At the HSE level, NiAuTe (F-43m) shows a lowest Γ-point phonon frequency excluding acoustic modes (imaginary reported as negative) of 93.85 cm^-1.

According to GGA-PBEsol, WGa3 (Pmm2, No. 25) has a lowest Γ-point phonon frequency excluding acoustic modes (imaginary reported as negative) of 69.78 cm^-1.

At the r²SCAN level, Pt2Te (P6_3/mmc, No. 194) shows a lowest Γ-point phonon frequency excluding acoustic modes (imaginary reported as negative) of 51.87 cm^-1.

According to r²SCAN, nickel metasilicate (NiSiO3) (R-3, No. 148) (at the lattice parameters of NiGeO3) has a lowest Γ-point phonon frequency excluding acoustic modes (imaginary reported as negative) of 164.7 cm^-1.

At the HSE level, SrIr3Ga2 (P6/mmm, No. 191) shows a lowest Γ-point phonon frequency excluding acoustic modes (imaginary reported as negative) of -95.17 cm^-1.

At the PET-OMat-S (machine-learned potential) level, Ti3Pt2Si (P4/mmm) (on the lattice of Ti3Pt2Ga) shows a lowest Γ-point phonon frequency excluding acoustic modes (imaginary reported as negative) of 57.16 cm^-1.

According to r²SCAN, Cd2Sc3InO8 (R-3m, No. 166) has a lowest Γ-point phonon frequency excluding acoustic modes (imaginary reported as negative) of 106.5 cm^-1, a ⟨ε_∞⟩ of 4.196, a zero-frequency electronic refractive index (directional average) of 2.049 and a birefringence (n_e − n_o) of 0.005.

At the GGA-PBEsol level, hexagonal gallium(III) phosphide (+1.5% equibiaxial strain in (10-10), other strain components zero) shows a lowest Γ-point phonon frequency excluding acoustic modes (imaginary reported as negative) of 77.48 cm^-1.

According to PET-MAD-S 1.6 (machine-learned potential), FrRb2Ag3Bi2 (R-3m, No. 166) has a lowest Γ-point phonon frequency excluding acoustic modes (imaginary reported as negative) of 27.53 cm^-1.

According to GGA-PBEsol, CsLi2F3 (I4/mmm, No. 139) has a lowest Γ-point phonon frequency excluding acoustic modes (imaginary reported as negative) of 100.9 cm^-1, a ⟨ε_∞⟩ of 2.431, a zero-frequency electronic refractive index (directional average) of 1.559 and a birefringence (n_e − n_o) of 0.000.

According to GGA-PBEsol, CrSbF6 (R-3, No. 148) has a lowest Γ-point phonon frequency excluding acoustic modes (imaginary reported as negative) of 90.99 cm^-1.

According to GGA-PBEsol, Ta2WVP4 (P-6m2) has a lowest Γ-point phonon frequency excluding acoustic modes (imaginary reported as negative) of 103.9 cm^-1, a phonon-induced electrical resistivity parallel to the basal plane at room temperature of 24.83 micro-ohm cm, a phonon-limited electrical resistivity ρ_c at room temperature of 25.63 micro-ohm cm, an EPC constant λ of 0.238 and a mean free path of electrons at room temperature of 9.732 nm.